1. trigonal SnS2(0001) on monoclinic Ba2Bi2O5(100): r²SCAN+rVV10 with HSE06 band edges valence offset (film less substrate) -1.19 eV, conduction offset (film less substrate) -1.64 eV
2. trigonal Si3N4(10-10)/rhombohedral BaTiO3(11-20) stack: r²SCAN+rVV10 work of separation 2.77 J/m², shortest distance across 1.68 Å, interface dipole 3.52 eV
3. face-centered cubic Ag(100)/rhombohedral NaHoS2(10-14) stack: r²SCAN+rVV10 (remark: this method failed a lab check: work of separation) work of separation 0.776 J/m²
4. P42/mnm GeO2(100) on C2/m As2Te3(001): r²SCAN+rVV10 work of separation 0.216 J/m², shortest distance across 2.93 Å, interface dipole 0.614 eV
5. interface of Si0.09375Ge0.90625 with Hg0.3125Zn0.6875S0.375Se0.625, strained to Ge (110): HSE06 + spin-orbit coupling hole barrier from the first layer into the second 1.27 eV, calculated first layer's gap 0.749 eV, calculated second layer's gap 1.54 eV
6. Cd(0001) on SrHfO3(001) (orthorhombic perovskite structure): r²SCAN+rVV10 (remark: this method failed a lab check: a work of adhesion's change between two substrates) work of separation 0.660 J/m², work of adhesion (at most twice the metal's surface energy) 0.660 J/m², contact angle 64.2 degrees
7. hexagonal MoP(10-10)/C-type Ho2O3(100) stack: r²SCAN+rVV10 (remark: this method failed a lab check: work of separation) work of separation 1.23 J/m²
8. BL TaS2Cl2: r²SCAN+rVV10 (remark: this method failed a lab check: work of separation) work of separation 0.234 J/m²